Simulation summary

* RbLi2As [R-3m]: WC electron effective mass 0.16 m_e
* cubic Laves phase Ir2La: DFT-r2SCAN computed band gap 0.0 eV [expt.: band gap = 0 eV (a metal, no gap)]
* InCu2Ta2 [I4/mmm, No. 139]: DFT-HSE06 formation energy 0.1 eV/atom
* Sb2Se2Te [R-3m, No. 166], at 1.5 GPa: HSE03 computed band gap 0.4 eV
* ordered PbS0.75Se0.25 [C2/m, No. 12]: AM05 formation energy -0.5 eV/atom
* CoAu5 [Cmmm]: DFT-r2SCAN (remark: not the ground state) formation energy 0.1 eV/atom
* RuTi4 [I4/m, No. 87]: DFT-r2SCAN formation energy -0.3 eV/atom
* Al6Pd4RuCo [I4/mmm, No. 139]: LDA+SOC (remark: doubtful: it includes the strain energy of another functional's geometry) energy of mixing from CoPd2Al3 and RuPd2Al3 in the P4/mmm structure 2.951 meV/atom
* FeWV2Ta2 [P4mm, No. 99]: DFT-PBEsol volume 14 Å³/atom
* Na6Al2As3P [Cm]: HSEsol computed band gap 1.7 eV
* ordered In0.8Al0.2P0.2Sb0.8 [R3m, No. 160]: DFT-PBEsol lowest optical phonon at the zone centre (negative if imaginary) 25.70 cm⁻¹
* K2NaLiZn2Se4 [C222]: PET-OMAD-S (machine-learned potential) lowest optical phonon at the zone centre (negative if imaginary) 61.96 cm⁻¹